r2SCAN-D4/SMD//B3LYP-D4 predicts that water-induced Ti–O bond scission in aqueous Ti(OH)₃-OTi(OH)₃ (a molecular model of TiO₂) (1 additional explicit water molecule(s), neat water, hydrolysis pathway) (remark: this method missed its lab check; includes the metal's uptake of water; the metal may hold too few waters; forms with a further bridge, which can be much lower, were left out) has a Gibbs energy of the reactant complex relative to the separated reactants (25 °C) of 1.8 kJ/mol, a Gibbs energy of the transition state relative to the separated reactants (Ti-O breaks, 25 °C) of 38.8 kJ/mol and a Gibbs energy of the product complex relative to the separated reactants (25 °C) of 30.1 kJ/mol.

ωB97M-V/SMD//B3LYP-D4 gives the Si-Si cleavage step of a-Si etching by aqueous OH⁻ (modeled at SiH₂-SiH₂ in the ring cluster SiH₂(SiH₂)₄) (explicit solvation by 3 further H2O, 1 mol dm⁻³ etchant, by an associative mechanism) (remark: this method missed its lab check) a Gibbs energy of the reactant complex relative to the separated reactants (25 °C) of 29.4 kJ/mol, a Gibbs energy of the first transition state relative to the separated reactants (Si-O forms, 25 °C) of 42.8 kJ/mol, a Gibbs energy of the first intermediate relative to the separated reactants (adduct, 25 °C) of 24.8 kJ/mol, a Gibbs energy of the second transition state relative to the separated reactants (Si-Si breaks, 25 °C) of 53.2 kJ/mol, a Gibbs energy of the second intermediate relative to the separated reactants (with the bond broken and a new group on the center, 25 °C) of 10.4 kJ/mol and a Gibbs energy of the third transition state relative to the separated reactants (H transfer, 25 °C) of 23.6 kJ/mol.

ωB97M-V/SMD//B3LYP-D4 gives the aqueous-phase reaction of the HF₂⁻ anion with the cyclic silicon nitride cluster SiF₂NH(SiH₂NH)₃ that breaks the Si–N bond of SiF₂-NH (explicit solvation by 3 further H2O, 1 mol dm⁻³ etchant, by an associative mechanism) (remark: this method missed its lab check) a Gibbs energy of the reactant complex relative to the separated reactants (25 °C) of 18.9 kJ/mol, a Gibbs energy of the first transition state relative to the separated reactants (Si-F forms, 25 °C) of 28.4 kJ/mol, a Gibbs energy of the first intermediate relative to the separated reactants (adduct, 25 °C) of 2.8 kJ/mol, a Gibbs energy of the second transition state relative to the separated reactants (2 H transfers, 25 °C) of 23.9 kJ/mol, a Gibbs energy of the second intermediate relative to the separated reactants (adduct, 25 °C) of -3.2 kJ/mol and a Gibbs energy of the third intermediate relative to the separated reactants (adduct, 25 °C) of -1.9 kJ/mol.

r2SCAN-D4/SMD//B3LYP-D4 gives ClO⁻-mediated Ge–H bond oxidation of the SiGe model cluster GeH₂(SiH₃)–H in aqueous solution (single-step oxidation in 1 M etchant, 3 extra water molecules treated explicitly) (remark: this method missed its lab check) a Gibbs energy of the reactant complex relative to the separated reactants (25 °C) of 30.8 kJ/mol, a Gibbs energy of the transition state relative to the separated reactants (Ge-O forms, H-O forms, Ge-H breaks and O-Cl breaks, 25 °C) of 77.5 kJ/mol and a Gibbs energy of the product complex relative to the separated reactants (25 °C) of -307.2 kJ/mol.

PBE0-D3(BJ)/SMD//B3LYP-D4 gives HF attack on a Ge(OH)₃-OGe(OH)₃ cluster representing GeO₂ with Ge–O bond rupture in aqueous medium (explicit solvation by 4 further H2O, 1 mol dm⁻³ etchant, by an associative mechanism) (remark: this method missed its lab check) a Gibbs energy of the reactant complex relative to the separated reactants (25 °C) of 7.9 kJ/mol, a Gibbs energy of the first transition state relative to the separated reactants (Ge-F forms, 25 °C) of 28.1 kJ/mol, a Gibbs energy of the intermediate relative to the separated reactants (adduct, 25 °C) of 11.1 kJ/mol, a Gibbs energy of the second transition state relative to the separated reactants (Ge-O breaks and H transfer, 25 °C) of 37.5 kJ/mol and a Gibbs energy of the product complex relative to the separated reactants (25 °C) of 5.3 kJ/mol.

ωB97M-V/C-PCM//B3LYP-D4 gives aqueous Al-N scission with OH⁻ as the etching species (Al(NH₂)₂(NH₃)-NHAl(NH₂)₂(NH₃) cluster for AlN) (hydrolysis in 1 M etchant with 3 extra explicit solvent waters) (remark: this method missed its lab check; a structure keeps a stray imaginary mode; includes the metal's uptake of water; the metal may hold too few waters; forms with a further bridge, which can be much lower, were left out) a Gibbs energy of the reactant complex relative to the separated reactants (25 °C) of -102.3 kJ/mol.

r2SCAN-D4/SMD//B3LYP-D4 predicts that the Zr-O bond-breaking reaction in wet etching of Zr silicate by aqueous HCl (cluster model ZrF₃-OSi(OH)₃) (extra explicit H2O: 3, etchant: 1 mol/L, preassociated, pathway: metal binds incoming ligand first) (remark: this method missed its lab check; includes the metal's uptake of water; the metal may hold too few waters; forms with a further bridge, which can be much lower, were left out) has a Gibbs energy of the reactant complex relative to the separated reactants (25 °C) of -66.2 kJ/mol, a Gibbs energy of the first transition state relative to the separated reactants (Zr-Cl forms, 25 °C) of -25.2 kJ/mol, a Gibbs energy of the first intermediate relative to the separated reactants (with the bond whole and a new group other than water on the metal, 25 °C) of -53.8 kJ/mol, a Gibbs energy of the second intermediate relative to the separated reactants (with the bond whole and a new group other than water on the metal, 25 °C) of -61.0 kJ/mol, a Gibbs energy of the third transition state relative to the separated reactants (Zr-O breaks, 25 °C) of -39.0 kJ/mol and a Gibbs energy of the product complex relative to the separated reactants (25 °C) of -62.1 kJ/mol.

LC-ωPBE-D3(BJ)/SMD//B3LYP-D4 gives the aqueous-phase oxidation of In(OH)₂(H₂O)-AsH₂ (a model cluster for InAs) with H₂O₂ at the In-As bond (with 1 more explicit water and 1 M etchant, oxidation over multiple steps) (remark: this method missed its lab check; includes the metal's uptake of water; the metal may hold too few waters) a Gibbs energy of the reactant complex relative to the separated reactants (25 °C) of -1.1 kJ/mol, a Gibbs energy of the first transition state relative to the separated reactants (As-O forms and O-O breaks, 25 °C) of 137.4 kJ/mol, a Gibbs energy of the first intermediate relative to the separated reactants (with the bond whole and no new group other than water on the metal after the oxidant has split, 25 °C) of -266.9 kJ/mol, a Gibbs energy of the second transition state relative to the separated reactants (In-O forms, 25 °C) of -255.4 kJ/mol, a Gibbs energy of the second intermediate relative to the separated reactants (with the bond whole and a new group other than water on the metal after the oxidant has split, 25 °C) of -254.8 kJ/mol and a Gibbs energy of the third transition state relative to the separated reactants (In-As breaks, 25 °C) of -244.1 kJ/mol.